First-principles data

We ran HISS on B<sub>2</sub>Fe<sub>3</sub>Pd (Fmm2, orthorhombic) and found that its theoretical band gap is 0.00 eV. When Ag<sub>2</sub>BiTe<sub>4</sub>Y (P2/m, monoclinic) is calculated with HSE06, the theoretical band gap is 0.31 eV. When GaInSSe (P3m1, trigonal) (+0.75% biaxial strain in the (0001) plane) is calculated with CAM-B3LYP, the theoretical band gap is 3.68 eV. When C<sub>6</sub>PbSi<sub>5</sub> (C222, orthorhombic) is calculated with r2SCAN+rVV10, the theoretical band gap is 1.84 eV. We ran Hartree-Fock on AlAs<sub>4</sub>BGa<sub>2</sub> (P3m1, trigonal) and found that its theoretical band gap is 5.85 eV. We ran HSE06 on NiRh<sub>2</sub> (I4/mmm, tetragonal) (on the lattice of IrRh2) and found that its theoretical band gap is 0.00 eV. We ran HSE06 on Mo<sub>2</sub>Ta<sub>3</sub>W (P4/mmm, tetragonal) and found that its theoretical band gap is 0.00 eV. When Al<sub>6</sub>NiPtRh<sub>4</sub> (I4/mmm, tetragonal) is calculated with r2SCAN-L, the theoretical band gap is 0.00 eV. When Pb4MgS4Se (R-3m) is calculated with r2SCAN, the theoretical band gap is 0.54 eV. When Na4BaAs2 (R-3m) is calculated with HSE06, the theoretical band gap is 1.18 eV. We ran EV93 on wurtzite AlAs (P63mc) (-1.2% uniaxial strain along [0001]) and found that its theoretical band gap is 2.04 eV. When unstrained AlAs (F-43m) is measured, the band gap is 2.17 eV (indirect, approximate). We ran HSE06 on KNaSrSn (F-43m) (on the lattice of KNaCaSn) and found that its theoretical band gap is 1.39 eV. When AsLi<sub>2</sub>Mg<sub>2</sub>P (P-4m2, tetragonal) (1 + 1 superlattice) is calculated with PBEsol, the theoretical band gap is 1.18 eV. When Br<sub>2</sub>ClNbO (C2, monoclinic) (-0.8% uniaxial strain along [100]) is calculated with r2SCAN+D3(BJ), the theoretical band gap is 2.34 eV. We ran r2SCAN+rVV10 on Pt<sub>2</sub>Te (P6<sub>3</sub>/mmc, hexagonal) and found that its theoretical band gap is 0.00 eV. When Cd<sub>3</sub>Se<sub>4</sub>Zn (P-43m, cubic) is calculated with HSE06, the theoretical band gap is 1.63 eV. When GeNi (P6<sub>3</sub>/mmc, hexagonal) (on the lattice of NiSn) is calculated with r2SCAN, the theoretical band gap is 0.00 eV. When BaSr2NiS2O2 (P1, No. 1) is calculated with HSE06, the theoretical band gap is 2.89 eV. When rutile GeO2 (P42/mnm) (+2.4% uniaxial strain along [110], other dimensions held) is calculated with HSE06, the theoretical band gap is 3.42 eV. When unstrained GeO2 (rutile, P42/mnm) is measured, the band gap is 4.68 eV. When HLiSe (Cc, monoclinic) (+1.6% uniaxial strain along [001]) is calculated with r2SCAN, the theoretical band gap is 3.30 eV. We ran r2SCAN+rVV10 on CO<sub>5</sub>Zr<sub>6</sub> (P4/mmm, tetragonal) and found that its theoretical band gap is 0.00 eV. We ran HSE03+SOC on Ba<sub>4</sub>NP (P2/m, monoclinic) and found that its theoretical band gap is 0.00 eV. We ran BLYP on O<sub>3</sub>PbTi (C2/m, monoclinic) (on the lattice of PbHfO3) and found that its theoretical band gap is 2.24 eV. We ran r2SCAN on N<sub>2</sub>SnY (R-3m, rhombohedral) and found that its theoretical band gap is 0.00 eV.